[HSE06] HfNbV4 (F-43m) (remark: without LO-TO splitting): highest optical phonon frequency at Γ = 240 cm^-1
[PET-OMat-S (machine-learned potential)] NiNbAl2 (P4/mmm) (remark: without LO-TO splitting): highest optical phonon frequency at Γ = 374 cm^-1
[PBEsol] Ag2CdGeS2Se2 (Fmm2) (remark: without LO-TO splitting): highest optical phonon frequency at Γ = 339 cm^-1
[PBEsol] Ti4Ru3In (P4/mmm) (remark: without LO-TO splitting): highest optical phonon frequency at Γ = 329 cm^-1